Simulation summary

a dielectric-dependent hybrid+SOC predicts that the interface of Ba0.5Sr0.5GeO3 with PbZr0.5Ge0.5O3 on a (001) SrTiO3 substrate has a hole barrier from the first layer into the second of -0.823 eV, a calculated first layer's gap of 1.416 eV and a calculated second layer's gap of 3.168 eV.